Simulation summary

Compound, System, Method, Remark, ΔBE(O 1s) relative to the O mean in the defect-free film [eV]
low-density a-InGaZnO4 model with ρ = 4.75 g·cm⁻³, "O atom (of a hydroxyl; neighbours Zn at 2.05 Å (which has 5 O), In at 2.21 Å (5 O), In at 2.37 Å (6 O); H at 0.981 Å; 0.98 Å from the defect) at interstitial H (charge +1; as a hydroxyl; nearest metals In at 2.6 Å, In at 2.6 Å, Zn at 2.8 Å, In at 2.8 Å and Zn at 3.0 Å)", HSE06 ΔSCF on r2SCAN geometries, "a learned potential made the glass; without the cell's charged background, about 0.2 eV higher per unit of positive charge", 1.26